Computed values

## ThSi2-type YSi2 [I41/amd], -1.5% uniaxial strain along [100]
PET-OMat-S (machine-learned potential) results
remark: without LO-TO splitting
highest zone-center phonon frequency: 400 cm-1

## LaAgAl$_6$ [P4/mmm, #123]
PET-OMat-S (machine-learned potential) results
remark: without LO-TO splitting
highest zone-center phonon frequency: 404 cm-1

## Sb2ScAlO6 [R3m]
GGA-PBEsol results
remark: without LO-TO splitting
highest zone-center phonon frequency: 745 cm-1

## AgCuHgGeS$_4$ [I$\bar{4}$, #82]
GGA-PBEsol results
remark: without LO-TO splitting
highest zone-center phonon frequency: 361 cm-1

## Hf$_2$CoN [Cmcm, #63], -2.4% strain applied along the [010] axis
PET-MAD-S 1.6 (machine-learned potential) results
remark: without LO-TO splitting
highest zone-center phonon frequency: 504 cm-1

## MgAg$_2$SiSe$_4$ [I$\bar{4}$2m, #121], +1.5% strain applied along the [001] axis
PET-MAD-S 1.6 (machine-learned potential) results
remark: without LO-TO splitting
highest zone-center phonon frequency: 411 cm-1

## Cr$_7$Ge [Pm$\bar{3}$, #200], biaxially strained by +1% in the (001) plane, cell otherwise fixed
PET-OMat-S (machine-learned potential) results
remark: without LO-TO splitting
highest zone-center phonon frequency: 303 cm-1

## Ti$_3$NbIn$_2$ [P4/mmm, #123], under 10 GPa pressure
HSE06 results
remark: without LO-TO splitting
highest zone-center phonon frequency: 289 cm-1